Simulation summary

Task: estimate the HLE16 result for KSnBr3 (Cmcm) (remark: doubtful).
Answer: mean electronic relative permittivity 3.509 and long-wavelength refractive index (mean over directions) 1.873

Task: estimate the PBEsol result for a neutral Br vacancy defect (VBr) (site 1 of 2) in CsSnFBr2 (P-1) (30-atom cell) (remark: doubtful: it relaxed to a cell whose proportions differ from the given one's by over 8%).
Answer: net spin moment of the cell 1 μB and largest spin moment on one atom 0.054 μB